DFT results

compound  space group  method  result
Sc2Pt2Al3Si  Cm, #8  DFT (r2SCAN)  colour CIELAB (L*) 77; colour CIELAB (a*) 1; colour CIELAB (b*) 3; colour CIELAB (C*) 3
Ti4SiC2  Cmcm, #63  DFT (r2SCAN)  unscreened plasma energy of free electrons 3.29 eV; least unscreened plasma energy over polarisations 2.62 eV; lowest plasmon 20.17 eV; sunlight absorbed by an opaque piece 49 %; daylight through a 10 nm film 24 %; width of hyperbolic range 0.00 eV
Mg2AgGa  P4/mmm, #123  DFT (r2SCAN)  elastic constant (C11) 71.7 GPa; elastic constant (C12) 59.6 GPa; elastic constant (C13) 55.8 GPa; elastic constant (C33) 72.8 GPa; elastic constant (C44) 46.4 GPa; elastic constant (C66) 36.8 GPa
Rb2AgCaF6  P4/mmm, #123  hybrid DFT (HSE06)  sizes of the largest moments within atomic spheres (Ag) 0.62 μB